We ran r²SCAN on a vacancy of O next to interstitial H in monoclinic HfO2 (P21/c) (in its lowest form at each charge) (remark: not checked against measurements) and found that its charge-state transition level (-1/-2) referenced to the VBM is 4.58 eV, its pressure coefficient of the energy separation from the VBM up to the (-1/-2) level is 14 meV/GPa and its pressure coefficient of EC − ε(-1/-2) is -9 meV/GPa.
We ran rev-vdW-DF2 on MoCl2/Mo(110) and found that its nearest-neighbor distance from adsorbate Mo to surface Mo is 2.46 Å, its nearest-neighbour Cl_ads–Mo_surf distance is 2.53 Å and its Mo-Cl bond length of the adsorbed species is 2.38 Å.
We ran HSE06 (relaxed in HSE06) on interstitial F in amorphous InGaZnO4 (at a site where it rests at charge -1 as a fluoride ion, with F bonded to Ga at 1.93 Å, Zn at 2.01 Å, Zn at 2.29 Å, Fermi level at the conduction band minimum, against ½F2) (remark: a learned potential made the glass; not checked against measurements; one site in one model) and found that its ΔEf (charge -1) is -3.53 eV.
We ran PBE0-D3(BJ)//ωB97X-D3(BJ) on the gas-phase dissociative electron attachment e⁻ + Zn(NMe2)2 → Zn(NMe2) + NMe2⁻ (remark: not checked against measurements) and found that its thermochemical threshold Eth(0 K) is 2.41 eV.
When an O atom (neighbours Ga at 1.88 Å (which has 3 O), In at 2.10 Å (5 O), In at 2.14 Å (5 O); 2.59 Å from the defect) at an O vacancy holding one H (charge -1; as H on metal; the missing O was bonded to 3 In; nearest metals Ga at 1.6 Å, In at 2.1 Å, In at 2.1 Å, In at 2.2 Å and In at 3.9 Å) in a-InGaZnO (In:Ga:Zn = 10:1:1) is calculated with LAK on r²SCAN geometries (remark: such values missed their lab check; a learned potential made the glass; it may ionize in a larger cell; metals trap two of the electrons, and in HSE06 such forms are almost never as stable as charge +1), the NQCC C_Q for ¹⁷O is 4.32 MHz and the EFG tensor asymmetry is 0.88.
When the gas-phase reaction cyclo[C(C(CH2)(CH3))CHCHC(CH3)CHCH] → cyclo[C(C(CH2)(CH3))CHCHC(CH2)CHCH] + H is calculated with a collision-limit estimate on ωB97M-V//PBE0-D3(BJ) with Lindemann falloff (remark: not checked against measurements), the log₁₀ kub (s⁻¹), upper bound at T = 300 °C and p(N2) = 100 Pa is -17.9.
When gaseous TiCl3(NHtBu) (name: (tert-butylamido)trichlorotitanium) is calculated with binary-encounter-Bethe (BEB) theory on Hartree-Fock orbitals with an ωB97M-V threshold (remark: not checked against measurements; Hartree-Fock's electronic state may differ from DFT's), the total electron impact ionisation cross-section at 70 eV is 23.8 Å², the total electron impact ionisation cross-section at 100 eV is 23.3 Å², the total electron impact ionisation cross-section at 200 eV is 18.6 Å², the total electron impact ionisation cross-section at 500 eV is 10.9 Å² and the total electron impact ionisation cross-section at 1000 eV is 6.61 Å².
When indium-site phosphorus in zinc-blende InAs (charge state +2) is calculated with r²SCAN, the P-As bond length (4 nearest As atoms) is 2.39 Å.
When gallium-site ruthenium in wurtzite GaN (total magnetization (μB): 3 for q = 0, 4 for q = -1, metastable minimum for q = 0) is calculated with r²SCAN (remark: a lower electronic state was found; the spin is unsure; such energies were too low in their lab check), the vertical excitation energy from the defect level to the CBM, initial charge state -1 is 0.95 eV and the vertical PL energy, valence band hole captured by the defect at q = -1 is 1.42 eV.
We ran r²SCAN+rVV10 on the reaction Si-N + HF → Si-F + H-N of one molecule with one Si-N bond in amorphous Si3N4 network (single 1.78 Å bond picked for low TS energy, attacked Si 4-fold coordinated by N, leaving N 3-fold coordinated by Si with its other bonds at 116° and 125° to this one) (remark: barely checked against measurements; a learned potential made the glass; probably about 0.2 eV too low, to judge by coupled cluster on molecules; next to no barrier is left with zero-point energy; the attacked bond doesn't fully break) and found that its energy barrier relative to the most stable pre-reaction complex at the bond is 0.08 eV.
When an O atom (bonded to 2 In and 2 Zn at 1.99 to 2.24 Å) in amorphous In-Ga-Zn oxide (In:Ga:Zn = 1:3:2) (defect-free, quenched sample 5) is calculated with r²SCAN with semicore states (remark: such values missed their lab check; a learned potential made the glass), the NQCC C_Q for ¹⁷O is 1.95 MHz.
When Ti in place of one Si atom 4.6 Å below the Si/Ti-terminated C54-TiSi2(131) surface (axes a < b < c) is calculated with rev-vdW-DF2 (remark: this method missed its lab check on pure metals), the Ti-for-Si substitution energy vs. solid titanium and silicon is 0.81 eV.
When a free-standing (01-12) film of 8 cation layers cut from α (corundum, R-3c) Ga2O3 (indexed on a 5.0 × 5.0 × 13.4 Å cell, with 3 H2O taken up on each face per 27 Å² cell) is calculated with r²SCAN+rVV10 (remark: the same calculation in HSE06 missed its lab check; some molecules are loosely bound and turn easily; sensitive to the arrangement of H; the k-mesh can miss a band edge), the ionisation potential from the bulk valence band maximum averaged over the two faces is 8.31 eV.
We ran HSE on hafnium-site carbon in HfZrO4 (hafnium zirconium oxide) (P21, no. 4) (chemically ordered alloy) and found that its d_min(C–O), q = +4 is 1.26 Å, its displacement of C from the lattice site in charge state +4 is 1.31 Å, its d_min(C–O), q = +3 is 1.26 Å, its displacement of C from the lattice site in charge state +3 is 1.29 Å, its d_min(C–O), q = +2 is 1.26 Å and its displacement of C from the lattice site in charge state +2 is 1.30 Å.
When an isolated pair of neutral Na and Ta atoms (lowest electronic state found, spin-unrestricted) is calculated with scalar-relativistic r²SCAN, the 2M_S at R = 2 Å is 4, the 2M_S at R = 2.2 Å is 4, the 2M_S at R = 2.4 Å is 4 and the 2M_S at R = 2.6 Å is 4.
When a Ga atom (neighbours O at 1.85, 1.86 and 1.92 Å; nearest metal In at 3.16 Å; 1.8 Å from the defect) with the most spin in its sphere at an O vacancy (charge +1; the missing O was bonded to 2 In and 1 Ga; nearest metals Ga at 1.8 Å, In at 2.5 Å, In at 2.6 Å, Ga at 2.9 Å and In at 3.6 Å) in indium gallium oxide (amorphous, 3 In per 1 Ga) is calculated with HSE06 on r²SCAN geometries (remark: not checked against measurements; a learned potential made the glass; it may ionize in a larger cell; this method's Ga and In couplings were 30 to 70% too small in two measured radicals; the isotropic part lacks core polarization; this form is never the stable one in HSE06), the ⁶⁹Ga isotropic hyperfine coupling constant is 2264 MHz, the ⁶⁹Ga principal hyperfine coupling (smallest in magnitude) is 2192 MHz, the intermediate-magnitude principal value of the ⁶⁹Ga hyperfine tensor is 2193 MHz and the largest-magnitude principal value of the ⁶⁹Ga hyperfine tensor is 2408 MHz.
When the reaction [C4H10N]* + MoO2Cl2 → Cl* + [C4H10N]MoO2Cl* at a full inhibitor layer of butylamine (bound by BuNH2 → C4H10N* + ½ H2; 5.6 per nm²) on bare TiN(100) (1.78 nm² cell) is calculated with r²SCAN+rVV10 (remark: not checked against measurements), the reaction energy from the separated reactants to the adsorbed products is -3.79 eV and the ΔE_rxn (separated reactants → separated products) is 0.25 eV.
We ran PBEsol on r²SCAN+rVV10 geometries on TiO2 (anatase, 8 f.u.) with Ti partially replaced by 2 Ga and 2 Ta (lowest-energy configuration found, relaxed to zero stress, space group C2/m, parent anatase axes with a ≤ b) (remark: this method missed its lab check) and found that its ion-clamped dielectric constant in the a direction is 5.72, its high-frequency relative permittivity ε∞ in the b direction is 5.57 and its optical permittivity ε∞ along c is 5.28.
When wurtzite-type AlN containing Si at 6.25% of cation sites and charge-balancing cation vacancies at 2.08% of cation sites ((0001) thin film under +2% biaxial strain, one quasirandom Al44Si3N48 supercell) is calculated with r²SCAN (remark: not checked against measurements), the ε11^S (static, ⊥ c) is 8.31 and the static dielectric tensor component ε33 at fixed strain is 9.73.
When the gas-phase dissociative ionization e⁻ + SbO2(OH) → SbO(OH)⁺ + O + 2 e⁻ is calculated with PBE0-D3(BJ)//ωB97X-D3(BJ) (remark: not checked against measurements), the thermochemical threshold Eth(0 K) is 11.75 eV.
When the Ca-Cu-In compound CaCu4In (F-43m, no. 216) is calculated with r²SCAN (remark: not checked against measurements), the ρ₀ × λ, isotropic constant electron mean free path is 11.8 ×10⁻¹⁶ Ω m².
We ran r²SCAN on an O atom (bonded to 2 In and 1 Zn at 1.92 to 2.11 Å) in a-InGaZnO (In:Ga:Zn = 3:1:2) (undefected host, quenched structure no. 6) (remark: such values missed their lab check; a learned potential made the glass) and found that its NQCC C_Q for ¹⁷O is 5.27 MHz and its EFG tensor asymmetry is 0.65.
We ran r²SCAN ΔSCF on r²SCAN+rVV10 geometries on a C atom (in a molecule with no bond to the surface; bonded to 3 H and C; one of 2 alike) of intact adsorbed 3-hexyne on α-cristobalite SiO2(101) with 4.9 single silanols per nm² (coverage 0.61 per nm²) (remark: not checked against measurements) and found that its core-level C 1s binding-energy shift (relative to C bonded to 3 H and C in gaseous hexyne) is -0.45 eV, its initial-state part of the C 1s shift (relative to C bonded to 3 H and C in gaseous hexyne) is 0.21 eV and its final-state (screening) part of the C 1s shift (relative to C bonded to 3 H and C in gaseous hexyne) is -0.66 eV.
We ran a collision-limit estimate on r²SCAN-D4//PBE0-D3(BJ) on the gas-phase reaction GeH(NMe2)3 → GeH(NMe2)2 + NMe2 (remark: not checked against measurements) and found that its maximum possible log10 k∞ at 200 °C, k∞ in s⁻¹ is -8.6, its maximum possible log10 k∞ at 300 °C, k∞ in s⁻¹ is -3.5 and its maximum possible log10 k∞ at 400 °C, k∞ in s⁻¹ is 0.0.